| crystal | system | method | remark | minimum bond distance r_min(Ir–Ir) [angstrom] | largest bonded Ir–Ir distance [angstrom] | iridium–nitrogen bond distance to the adsorbate [angstrom] |
|---|---|---|---|---|---|---|
| clean Ir(111) | surface Ir atom (bonded to 9 Ir, and to N of the adsorbate; 0.1 Å above the adsorbate-free surface's top heavy atom; one of 3 alike) beside the adsorbed product of the step Ti(NMe2)3* → Ti(NMe2)2* + NMe2* (earlier: Ti(NMe2)4 dissociates at its bond to NMe2), coverage 0.98 per nm² | r2SCAN+rVV10 | the product may have lower forms | 2.63 | 2.77 | 2.11 |